Computed values

Q: What does ωB97M-V/C-PCM//B3LYP-D4 give for OH⁻-induced splitting of the Ge–N bond in the oxidized germanium nitride surface model GeF3-NHGe(OH)3 under aqueous conditions (extra explicit waters: 3, etchant: 1 M, mechanism: associative) (remark: this method missed its lab check; no saddle was found, so a constrained structure stands in for it)?
A: The Gibbs energy of the first transition state relative to the separated reactants (Ge-O forms, 25 °C) is -14.2 kJ/mol.

Q: What does CCSD(T)//ωB97X-D3(BJ) give for the gas-phase ion-pair formation e⁻ + BMe3(NHMe2) → BMe2(NHMe2)⁺ + CH3⁻ + e⁻ (remark: not checked against measurements)?
A: The thermochemical threshold energy at 0 K is 8.32 eV.

Q: What does rev-vdW-DF2 give for an ordered monolayer of the carboxylic acid C7H5F9O2 (R-COOH → RCOO* + ½ H2, R = 1H,1H,2H,2H-perfluorohexyl) on pristine (111) facet of Rh (3.22 molecules/nm², 2 per cell) (remark: this kind of calculation missed its lab check)?
A: The monolayer thickness (from the uncoated surface's top atom to the molecules', not counting H) is 9.9 Å.

Q: What does PBEsol give for a (111) superlattice of perovskite SrTiO3 and CaZrO3 (2 and 2 cation planes in turn, stress-free, space group R3, pseudocubic axes a ≤ b ≤ c) (remark: the same calculation in r2SCAN+rVV10 missed its lab check; the cell is polar, so this may be a frozen ferroelectric's response; omits the quantum motion that keeps real SrTiO3 non-polar)?
A: The soft-mode frequency along b is 187 cm-1, the soft-mode frequency along c is 187 cm-1 and the soft-mode share of the ionic permittivity along c is 0.11.

Task: estimate the r²SCAN+rVV10 result for 1.6 S-for-O substitutions per nm² on initially bare anatase TiO2(001) (simulation cell with a 1.28 nm² cross-section parallel to the surface) (remark: the starting surface has a lower form).
Answer: shift of the vacuum level from the unmodified surface (against the potential deep in the slab) 0.68 eV

Task: estimate the r²SCAN + Landauer transport result for S on the Al site at the Σ3 (112)[1-10] symmetric tilt GB in L1_2 Al3Sc (solute coverage 1.22 atoms/nm²) (remark: this method missed its lab check on pure metals' clean boundaries; may not be converged).
Answer: specific resistance added to the clean boundary's 0.010 fΩ m², specific resistance 1.79 fΩ m², mean electron reflection probability 50.1 % and Landauer conductance per area 0.2802 ×10¹⁵ S/m²

Q: What does HSE06 give for tungsten in an interstitial position (W(i)) in inverse spinel zinc orthostannate (P4_122) (remark: a lower state may be missing; the guest may have taken a host atom's site; spin-orbit coupling matters here, and is left out; less sure for a partly filled d or f shell; an unsure finite-size correction; the host's gap may be too narrow; this method missed its lab check)?
A: The transition level above valence band (+6/+5) is 0.86 eV and the transition level below conduction band (+6/+5) is 2.45 eV.

Q: What does PBEsol on HSE06 geometries give for the gallium-niobium pair (Ga(Zr)–Nb(Zr)) in monoclinic zirconia (charge +1, spin 1/2, about C1 symmetry, nucleus: O with 1 Ga at 2.15 Å and 2 Zr at 2.27 to 2.31 Å, with the most spin) (remark: a lower, rearranged state exists)?
A: The isotropic ¹⁷O hyperfine coupling a is -23.7 MHz, the axial ¹⁷O hyperfine coupling b (A∥ = a + 2b) is -88.4 MHz, the quadrupole coupling eQVzz/h of ¹⁷O is -8.52 MHz and the net spin on the atom (in its Voronoi cell) is 0.615 electrons.

Task: estimate the B3LYP-D4/C-PCM with no outer waters result for aqueous [La(C6H4O2)2(H2O)5]⁻ (distorted capped square antiprismatic, singlet, ligand bound by 4 phenolic O; ligand, in any protonation state: catecholate).
Answer: O-H bond length of the most positive H 0.969 Å, zero-point energy 764.2 kJ/mol and coordination number of La 9

Q: What does HSE06 on r²SCAN geometries give for an O atom (bonded to 1 Ga and 3 Zn; 2.76 Å from the defect) at interstitial H (charge -1; as H on metal; nearest metals Zn at 1.7 Å, Ga at 1.7 Å, Zn at 2.5 Å, Zn at 2.9 Å and Zn at 3.1 Å) in amorphous In-Ga-Zn oxide (In:Ga:Zn = 1:3:6) (remark: such values missed their lab check; a learned potential made the glass; usually not the lowest form at this charge)?
A: The quadrupole coupling C_Q of ¹⁷O is -2.25 MHz.

Task: estimate the r²SCAN+rVV10 on rescaled rev-vdW-DF2 geometries result for N(ads) on the (Si,Ti)-terminated (210) face of TiSi (axes b < c < a, 1.0 N atoms/nm², most stable site) (remark: the same calculation in rev-vdW-DF2 missed its lab check on pure metals).
Answer: adsorption energy (N taken from gaseous NH3 minus 3/2 H2, negative if exothermic) -0.29 eV

Task: estimate the optB88-vdW//rev-vdW-DF2 result for Zr(CH3)F3 on aluminum-terminated D0₂₃-structured ZrAl3(110) (remark: the same calculation in rev-vdW-DF2 missed its lab check).
Answer: formation energy (against Zr(s), CH4(g), HF(g) and H2(g)) -6.60 eV